HSE gives Cu$_2$ZnGeSe$_2$S$_2$ (C2) a formation energy of -0.53 eV atom⁻¹. r²SCAN predicts that Pt$_4$Au (I4/m) has a formation energy of 0.05 eV atom⁻¹. PET-OMAD-S (machine-learned potential) gives Ta3VW4 (P4/mmm) a formation energy of -0.06 eV atom⁻¹. vdW-DF2 gives TaTi2Si3C6 (P3m1) (remark: doubtful: it includes the strain energy of another functional's geometry) a formation energy of -0.20 eV atom⁻¹. PET-MAD-S 1.6 (machine-learned potential) gives PtSiS (Pca2$_1$) a formation energy of -0.84 eV atom⁻¹. r²SCAN predicts that BeCN$_2$ (I$\bar{4}$2d) has a formation energy of -0.56 eV atom⁻¹. r²SCAN gives HgZn$_3$Se$_3$Te (P3m1) a formation energy of -0.59 eV atom⁻¹. HSE predicts that Hf$_2$Ta$_3$Rh (R$\bar{3}$m) (remark: doubtful: it includes the strain energy of another functional's geometry) has a formation energy of -0.36 eV atom⁻¹.